Y2Co17 (P63/mmc): theory against experiment

Net moment. Calculations give 1.495 μB/atom with r²SCAN. Experiment gives 1.47 μB (saturation moment per atom, Th2Ni17 type, 4.2 K) and 1.41 μB (saturation moment per atom, hexagonal, low temperature).

Density. Calculations give 8.22 g/cm³ with r²SCAN. Experiment gives 8.003 g/cm³ (Th2Ni17 type, X-ray density).